DFT results

| compound | symmetry | case | method | remark | result | experimental value |
|---|---|---|---|---|---|---|
| perovskite-phase BaSnO3 | - | (110) film at -2% biaxial strain, space group Imma, pseudocubic axes a ≤ b | DFT (LDA) | not checked against measurements; functionals give different space groups | lattice constant a 4.077 Å; lattice constant b 4.077 Å; lattice constant c 4.003 Å; volume per formula unit 66.50 Å³; mean bond angle at the anions that join octahedra 171.9 degrees; largest deviation of a cell angle from 90° 2.0 degrees | - |
| calcium-doped HfO2 in the polar Pca2_1 phase, Ca on 3.12% of cation sites with compensating V_O on 1.56% of O sites | - | (001) thin film under -1% biaxial strain, one quasirandom Hf31CaO63 supercell | r2SCAN+rVV10 | not checked against measurements | lattice constant a 5.183 Å; lattice constant b 4.971 Å; lattice constant c 5.096 Å | - |
| layered hexagonal (held flat) GaN with Sc on 50% of the cation sites | - | clamped to the wurtzite phase's (0001) plane at -3% biaxial strain, one quasi-random Ga24Sc24N48 cell | DFT-PBEsol | not checked against measurements | lattice constant a 3.279 Å; lattice constant c 4.851 Å | - |
| hexagonal Nb5Ge3 | - | - | DFT (r2SCAN) | - | lattice constant a 7.673 Å; lattice constant c 5.309 Å | a = 7.65, c = 5.33 Å (hexagonal, impurity phase in Nb3Ge sample) |
| yttrium-doped ZrO2 in the polar Pca2_1 phase, Y on 6.25% of cation sites with compensating V_O on 1.56% of O sites | - | (001) thin film under -2% biaxial strain, one quasirandom Zr30Y2O63 supercell | DFT-PBEsol | not checked against measurements | lattice constant a 5.160 Å; lattice constant b 4.964 Å; lattice constant c 5.171 Å | - |
| layer-ordered wurtzite AlN with B on 16.7% of cation sites, filling one basal plane after the next adjacent one | - | supercell of Al40B8N48, σij = 0 for all components | DFT (r2SCAN) | not checked against measurements | lattice constant a 3.082 Å; lattice constant c 4.825 Å | - |
| wurtzite AlN alloyed with B and Y at 8.33% and 8.33% of the cation sites, respectively | - | fully relaxed, single Al40B4Y4N48 SQS | hybrid DFT (HSE06) | not checked against measurements | lattice constant a 3.139 Å; lattice constant c 4.940 Å | - |
| lutetium-doped Hf0.5Zr0.5O2 in the polar Pca2_1 phase, Lu on 6.25% of cation sites with compensating V_O on 1.56% of O sites | - | (001) thin film under 0% biaxial strain, one quasirandom Hf15Zr15Lu2O63 supercell | DFT (LDA) | not checked against measurements | lattice constant a 5.201 Å; lattice constant b 5.007 Å; lattice constant c 5.037 Å | - |
| wurtzite AlN alloyed with Ca and Hf at 16.7% and 16.7% of the cation sites, respectively | - | (0001) thin film under +1% biaxial strain, one quasirandom Al32Ca8Hf8N48 supercell | DFT-PBEsol | not checked against measurements | lattice constant a 3.336 Å; lattice constant c 5.077 Å | - |
| tetragonal rutile SnO2 | - | - | HSE06 (as a correction to r2SCAN forces) | - | lattice constant a 4.756 Å; lattice constant c 3.194 Å | a = 4.737, c = 3.186 Å (rutile, low temperature) |
| rock salt Al0.83Sc0.17N with Ga on 8.33% of the cation sites | - | stress-free, one quasi-random Al36Sc8Ga4N48 cell | r2SCAN+rVV10 | - | lattice constant a 4.141 Å | - |
| manganese-doped Hf0.5Zr0.5O2 in the polar Pca2_1 phase, Mn on 6.25% of cation sites with compensating V_O on 3.12% of O sites | - | fully relaxed, single Hf15Zr15Mn2O62 SQS | DFT (LDA) | not checked against measurements | lattice constant a 5.184 Å; lattice constant b 4.989 Å; lattice constant c 5.039 Å | - |
| wurtzite-type GaN with lutetium substituted on 8.33% of the cation sites | - | fully relaxed, single Ga44Lu4N48 SQS | hybrid DFT (HSE06) | not checked against measurements | lattice constant a 3.231 Å; lattice constant c 5.210 Å | - |
| Lu-doped layered hexagonal AlN (8.33% of cation sites, layers held flat) | - | epitaxial constraint: wurtzite-phase (0001), biaxial strain -2%, single quasirandom configuration, Al44Lu4N48 | DFT-PBEsol | not checked against measurements | lattice constant a 3.101 Å; lattice constant c 4.589 Å | - |
| layered hexagonal AlN, held flat, with Ge substituted on 6.25% of cation sites and 2.08% of cation sites left vacant for charge compensation | - | fully relaxed, single Al44Ge3N48 SQS | DFT (LDA) | not checked against measurements | lattice constant a 3.277 Å; lattice constant c 4.129 Å | - |
| wurtzite GaN alloyed with Zn and Zr at 4.17% and 4.17% of the cation sites, respectively | - | fully relaxed, single Ga44Zn2Zr2N48 SQS | r2SCAN+rVV10 | not checked against measurements | lattice constant a 3.198 Å; lattice constant c 5.189 Å | - |
| B1-phase AlN with Mg occupying 33.3% and Ta occupying 16.7% of cation sites | - | fully relaxed, single Al24Mg16Ta8N48 SQS | r2SCAN+rVV10 | not checked against measurements | lattice constant a 4.212 Å | - |
| B2 YRh | - | - | DFT-PBEsol | - | lattice constant a 3.383 Å | a = 3.41 Å (CsCl type, 298 K) |
| polar orthorhombic (Pca21) HfO2 with Co on 6.25% of the cation sites and compensating vacancies on 3.12% of the O sites | - | stress-free, one quasi-random Hf30Co2O62 cell | DFT (r2SCAN) | not checked against measurements | lattice constant a 5.231 Å; lattice constant b 5.025 Å; lattice constant c 5.080 Å | - |
| Sc-doped layered hexagonal AlN (50% of cation sites, layers held flat) | - | fully relaxed, single Al24Sc24N48 SQS | DFT (r2SCAN) | - | lattice constant a 3.503 Å; lattice constant c 4.351 Å | - |
| rutile cell of 8 TiO2 formula units in which zirconium replaces 1 of the titanium atoms | - | (110) thin film strained to match RuO2 in plane, space group P1, a ≤ b in the ideal rutile setting | DFT-PBEsol | not checked against measurements; functionals give different space groups; for one orientation of the dopants | lattice constant a 4.529 Å; lattice constant b 4.529 Å; lattice constant c 3.094 Å; volume per formula unit 31.73 Å³; largest deviation of a cell angle from 90° 0.8 degrees | - |
| rock salt Al0.75Sc0.25N with Zn on 2.08% of the cation sites and O on 2.08% of the anion sites | - | stress-free, one quasi-random Al35Sc12ZnN47O cell | r2SCAN+rVV10 | not checked against measurements | lattice constant a 4.175 Å | - |
| CaTiO3 perovskite (2 Al_Ti + 1 O vacancy per 8 f.u.) | - | stress-free P1 cell, most stable ordering found, pseudocubic frame with a ≤ b ≤ c | DFT (LDA) | not checked against measurements | lattice constant a 3.727 Å; lattice constant b 3.741 Å; lattice constant c 3.769 Å; volume per formula unit 52.55 Å³; mean bond angle at the anions that join octahedra 154.5 degrees; largest deviation of a cell angle from 90° 0.8 degrees | - |
| hexagonal LuIr3B2 | P6/mmm, #191 | - | DFT-PBEsol | the lattice has imaginary phonons at 295 K in one or more functionals | lattice constant a 5.3805 Å; lattice constant c 3.1146 Å | - |